At the r²SCAN level, Mg4In4Sn [I4/mmm] shows an unscreened Drude plasma frequency ħω_p of 7.62 eV, a lowest unscreened intraband plasma energy over electric-field directions of 7.16 eV, a lowest plasmon frequency of 11.70 eV, a localised surface plasmon Q factor (−ε1/ε2) for 633 nm light of 1.3, a total solar absorptance of an opaque surface of 15 % and a VLT (10 nm film) of 12 %.